DFT results

Formula & Space group & System & Method & Result \\
\hline
Ga$_5$N$_4$ & #156 & - & r²SCAN, from the optical spectrum & conduction-electron plasma energy 3.03 eV \\
CoS$_2$Zn & #160 & - & r²SCAN+rVV10 & compression modulus 79 GPa \\
AsAu$_4$Ba$_8$P$_3$ & #221 & - & r²SCAN+rVV10 & magnetic moment per atom 0.0 μB/atom \\
AlAsGe$_2$In$_2$Li$_2$ & #44 & - & r²SCANh & formation energy per atom -0.4 eV/atom \\
MnPd$_7$ & #187 & - & DFT-PBEsol & minimum eigenvalue of the electron-phonon resistivity tensor ρ$_e$-ph at 300 K 11.75 uOhm cm; average phonon-limited current spin polarization 60 %; unsigned mean current spin polarisation with phonon scattering alone 60 %; maximum spin polarization of the phonon-limited current over all directions 62 % \\
Pt$_3$S$_2$ & #166 & - & r²SCAN+rVV10 & average volume per atom 21 Å³/atom \\
Ga$_3$Ni$_8$Ti & #71 & - & DFT (r2SCAN) & shear modulus G 81 GPa; elastic modulus (E) 214 GPa \\
monoclinic AlNbO4 & C2/m & - & hybrid DFT (HSE06) & calculated direct gap E$_g$^dir 5.37 eV; calculated band gap in the presence of spin-orbit coupling 5.12 eV \\
trifluorosulfonium tetrafluoroborate ((SF$_3$)(BF$_4$)) & #36 & - & r²SCAN+rVV10 & shear modulus G 4 GPa; elastic modulus (E) 11 GPa \\
TiW3O8 & P3m1 & temperature: 300, grain: 50 & r²SCAN+U & κ$_{ph}$ ∥ c (300 K, BTE, r2SCAN with Hubbard U) 10.27 W m-1 K-1; ratio of polycrystalline (50 nm grains) to single-crystal lattice thermal conductivity at 300 K in r2SCAN+U 36 % \\
Bi$_2$Br$_2$IPTe$_3$ & #157 & - & rev-vdW-DF2 & mass per unit volume 6.09 g cm⁻³; signed distance to the hull of all other phases (positive above) 45 meV atom⁻¹ \\
CPaRu$_3$ & #221 & (310) slab & r²SCAN+rVV10 & WF 4.0 eV \\
Mg3NiO4 & Pm-3m & - & r²SCAN+U+rVV10 & average volume per atom 9 Å³/atom \\
ordered ZnGa$_{0.5}$Al$_{1.5}$ & #164 & - & G0W0 from r²SCAN & hot-electron lifetime at 2 eV (G0W0) 13.7 fs; G0W0 electron inelastic scattering length at 2 eV 20.6 nm; G0W0 electron inelastic scattering length at 5 eV 4.5 nm; G0W0 quasiparticle lifetime of holes 2 eV below the Fermi level 12.7 fs; G0W0 hole inelastic mean free path at 2 eV 16.1 nm \\
AsMo$_2$Sb$_4$Te$_2$W & #139 & - & r²SCAN+rVV10 & average volume per atom 21 Å³/atom \\
Li2Ge2S5 & Pmm2 & - & DD-r²SCANH with spin-orbit coupling & minimum direct energy gap less the fundamental gap with the dielectric-dependent hybrid DD-r²SCANH 0.00 eV \\